DFT results

When Cs11LiMn4O16 [I-42m] is calculated with r2SCAN+U, the electric field gradient V_zz at Li is 0.115 ×10²¹ V/m², the EFG asymmetry (Li) is 0.00, the Li quadrupolar coupling constant C_Q (absolute value) is 0.111 MHz, the highest zero-field quadrupole resonance frequency of the Li nuclei is 0.056 MHz, the electric field gradient V_zz at Mn is -0.47 ×10²¹ V/m² and the EFG asymmetry (Mn) is 0.43.